Simulation summary

Calculations on H at an interstitial site in LaThAl4 (P6/mmm, hexagonal) with r2SCAN yield a H–host binding energy for a single guest atom of 0.56 eV, a volume change on inserting one H atom of -1.4 Å³ and a difference in total cell magnetic moment (with minus without one interstitial H atom) of 0.00 μ_B.
With r2SCAN, we obtain for Ba2Sc2Cu13 (R3m) a formation energy of -0.09 eV per atom.
Calculations on Nb5AlSn3 (Imm2) with r2SCAN yield a formation energy of -0.13 eV per atom.
With r2SCAN, we obtain for Si: silicon with 1 Ga, 1 N and 2 H added, and 1 Si removed, structure 08e533 an energy change from the start of -0.35 eV.
Calculations on UCu4Al8 (I4/mmm) with r2SCAN yield a formation energy of -0.28 eV per atom.
Calculations on Sr3P6O6N8 (P-3, trigonal) with r2SCAN yield a mass per unit volume of 3.90 g/cc, a decomposition energy (negative if stable) of -30 meV/atom and a cohesive energy of 5.31 eV per atom.
Calculations on ReO3Br (Pmn21, orthorhombic) with r²SCAN+rVV10 yield a mass per unit volume of 5.21 g/cc, a decomposition energy (negative if stable) of 136 meV/atom and a cohesive energy of 4.89 eV per atom.
Calculations on He at an interstitial site in Ti2Nb3Ge3 (P3, trigonal) with LDA yield a He–host binding energy for a single guest atom of -1.25 eV, a volume change on inserting one He atom of 3.1 Å³ and a difference in total cell magnetic moment (with minus without one interstitial He atom) of 0.00 μ_B.